{"formula": "amorphous InGaZnO4", "case": "Zn atom (bonded to 5 O; 3.89 Å from the defect) at an O vacancy holding one H (charge -1; as H on metal; the missing O was bonded to 1 In, 1 Ga and 1 Zn; nearest metals Zn at 2.0 Å, In at 2.1 Å, Ga at 2.2 Å, Ga at 2.6 Å and Ga at 2.9 Å)", "xc": "HSE06 on r2SCAN geometries", "remark": "such values missed their lab check; a learned potential made the glass; it may ionize in a larger cell; metals trap two of the electrons, and in HSE06 such forms are almost never as stable as charge +1", "⁶⁷Zn quadrupole coupling constant (C_Q) [MHz]": -28.4}